According to GGA-PBE, a Sn-for-As substitution (Sn$_{\mathrm{As}}$) in Nb$_{2}$Ta$_{2}$AsP$_{3}$ in C2 (1 in 4) has a calculated energy of the lowest unoccupied state relative to the highest occupied state of 0.000 eV.
According to GGA-PBE, an IrTiO$_{4}$(010) slab in Cmmm (9.8 Å film) has a specific surface energy of 0.8 J m-2.
According to GGA-PBEsol, a Te-for-I substitution (Te$_{\mathrm{I}}$) in KI (potassium iodide) in Immm (under -2.25% of biaxial strain in the (110) plane, 6.25% Te) has a M$_{tot}$ per cell of 1 μB and a maximum site-projected spin moment of 0.413 μB.
At the HSE level, an AlGa$_{2}$In$_{2}$Sb$_{5}$(11$\bar{2}$0) slab in R3m (6.8 Å film) shows an ionization potential (IP) of 5.0 eV.
At the MACE-MPA-0 (machine-learned potential) level, Ti2FeCoO6 in R3 shows a volume of 11 Å3/atom.
At the GGA-PBE level, a Rh2O3(II)-type indium oxide(100) slab (16.0 Å film) (remark: doubtful: it includes the strain energy of another functional's geometry) shows a specific surface energy of 1.0 J m-2.
According to r2SCAN+SOC, the (101) surface of Th2Al in I4/mcm (13.5 Å film) has a D(E) averaged from about 0.2 eV below to about 0.2 eV above E$_{F}$ of 1.079 states/eV per atom.
At the r²SCAN level, a Mg$_{4}$SSe$_{3}$(11$\bar{2}$0) slab in P$\bar{6}$m2 (4.5 Å film) shows an E$_{vac}$ − E$_{CBM}$ of 2.9 eV.
At the AM05 level, PbHgNa$_{2}$Li$_{4}$ in P4/mmm (remark: doubtful: it includes the strain energy of another functional's geometry) shows an enthalpy of mixing ΔH$_{mix}$ from the Fm$\bar{3}$m end members Li$_{2}$NaPb and Li$_{2}$NaHg of -2.152 meV/atom.
At the GGA-PBE level, a 2D slab of Hf$_{2}$Te$_{3}$Se (remark: doubtful: differences from other cells or methods may come from unequal k-meshes, smearings or other settings) shows an average two-dimensional elastic modulus E$_{2D}$ of 49.08 N/m.
According to GGA-PBE, S substituting for Sb (site 2 of 4) in In3GaSb4 in Cm (12.5% S) has a unit-cell edge length a of 15.14 Å, a b lattice parameter of 4.599 Å, a c-axis length of 7.985 Å, an average nearest-neighbor distance at the 4-coordinate dopant site of 2.696 Å and a ΔV/V (per-atom volumes) of -1.865 %.
At the optB88-vdW level, VTa$_{2}$N$_{3}$ in P$\bar{6}$ (remark: doubtful) shows a D(E) averaged from about 0.4 eV below to about 0.4 eV above E$_{F}$ of 0.299 states/eV per atom.